DFT results

Task: estimate the r2SCAN result for the (201) surface of Ca3V2O8 (C2/m) (ending in O over 2 O).
Answer: filled surface states above valence top 0.22 eV and tensile surface stress averaged over directions 0.8 N/m